Calculated properties

r²SCAN predicts that a substitutional Se impurity at the Te site in rhombohedral PdTe [#166] (1 out of 14) has an electronic DOS in a window of about ±0.4 eV centered on the Fermi energy of 0.492 states/eV per atom.

r²SCAN+D3(BJ)+SOC gives a substitutional Pd impurity at the Ta site in tetragonal Ta₂Si [#140] (1 out of 16) an electronic DOS in a window of about ±0.4 eV centered on the Fermi energy of 0.486 states/eV per atom.

PBEsol predicts that triclinic Co₂NiRu₅Ge₂Si₆ [#1] has a ρ of 8.286 g/cc, a mean nearest-neighbour (NN) spacing of 2.355 Å, a lattice parameter a of 6.536 Å, a lattice parameter b of 6.544 Å, a lattice constant c of 6.575 Å and an average nearest-neighbor distance around Ni (CN = 13) of 2.633 Å.

r²SCAN+rVV10 predicts that monoclinic Ge₃Sb₂Se₃Te₃ [#8] has an electronic DOS in a window of about ±0.4 eV centered on the Fermi energy of 0.223 states/eV per atom.

HSE06 predicts that a (100) slab of orthorhombic Y₂ZrCo₂ [#71] (7.5 Å thick) has a calculated band gap Eg of 0.00 eV.

HSE06 predicts that the neutral Sn vacancy in cubic SnPtGe [#216] (pure-element reservoirs, 24-atom supercell) (remark: doubtful: it includes the strain energy of another functional's geometry) has a ΔEf of 1.14 eV.

BEEF-vdW gives the neutral S vacancy (site 4 of 6) in triclinic Hf₃Zr₂S₆Te₄ [#1] (supercell of 30 atoms) an electronic DOS in a window of about ±0.4 eV centered on the Fermi energy of 0.397 states/eV per atom.

PBEsol gives Sc substituting for Ta in NiTa2O6 [P42/mnm] (1 in 8) (remark: doubtful: the cell isn't fully relaxed) a net spin magnetisation per cell of 6 Bohr magnetons and a maximum local spin moment of 1.499 Bohr magnetons.

DD-RSH-CAM predicts that the neutral Rb vacancy in tetragonal Rb₂NiF₄ [#139] (supercell of 28 atoms) has a net spin magnetisation per cell of 1 Bohr magnetons.

r²SCAN+D3(BJ) predicts that orthorhombic PNF₂ [#36] has an isotropic shear modulus μ (Hill approximation) of 7.64 GPa, an E_Hill of 19.83 GPa and a VRH Poisson's ratio of 0.298.

r²SCAN+D3(BJ) predicts that a substitutional O impurity at the S site in rhombohedral TaS₂ [#166] (dopant: O, 12.5%) has an electronic DOS in a window of about ±0.4 eV centered on the Fermi energy of 0.445 states/eV per atom.

r²SCAN predicts that a substitutional Mg impurity at the Mn site in tetragonal NbVMn₂ [#123] (dopant: Mg, 25%) has an electronic DOS in a window of about ±0.4 eV centered on the Fermi energy of 0.655 states/eV per atom.

HLE17 gives a (010) slab of triclinic Au₂GeBi₂ [#2] (12.0 Å thick) a calculated band gap Eg of 0.00 eV.

r²SCAN+D4 predicts that a substitutional Rb impurity at the K site in tetragonal K₂AuBr₄ [#123] (1 out of 8) has an electronic DOS in a window of about ±0.4 eV centered on the Fermi energy of 0.307 states/eV per atom.

r²SCAN predicts that a substitutional Mn impurity at the Al site (site 3 of 3) in orthorhombic Al₄CO₄ [#36] (1 out of 24) has a net spin magnetisation per cell of 4 Bohr magnetons and a maximum local spin moment of 3.486 Bohr magnetons.

r²SCAN gives monoclinic In₅GaP₆ [#5] a conduction-band effective mass of 0.08 m_0.

HSE06 gives monoclinic Ag₂Al₂SeS₃ [#5] a formation energy per atom of -0.86 eV/atom.

PBEsol gives a substitutional Cd impurity at the Au site in monoclinic ZrAuGe₂ [#12] (1 out of 8) an electronic DOS in a window of about ±0.4 eV centered on the Fermi energy of 0.416 states/eV per atom.

HISS predicts that a substitutional Ta impurity at the Ca site in orthorhombic perovskite CaZrO₃ (dopant: Ta, 25%) has a calculated largest Eg near the Fermi energy of 3.458 eV, a calculated gap between the highest occupied and lowest unoccupied levels of 1.478 eV, a net spin magnetisation per cell of 1 Bohr magnetons and a maximum local spin moment of 0.428 Bohr magnetons.

SevenNet-0+D3(BJ) (machine-learned potential) gives orthorhombic MgZnAl₄O₈ [#38] a bulk modulus of 205 GPa.

PET-MAD-S 1.6 (machine-learned potential) gives the neutral Nb self-interstitial in trigonal Fr₂NbF₆ [#164] (pure-element reservoirs, 27-atom supercell) a ΔEf of 4.98 eV.

r²SCAN predicts that hexagonal YMnC₂ [#194] has an electronic DOS in a window of about ±0.4 eV centered on the Fermi energy of 0.339 states/eV per atom, a spin polarisation in the vicinity of the Fermi level of 19.97 % and a maximum local spin moment of 2.728 Bohr magnetons.

r²SCAN gives SrCa3Ag8Al8 [I4mm] a mean atomic volume of 21.0 Å^3/atom.

r²SCAN+D3(BJ) predicts that a substitutional P impurity at the Te site (4-fold site) in orthorhombic PdTe₄ [#53] (1 out of 32) has a substitution energy E_sub of 0.57 eV.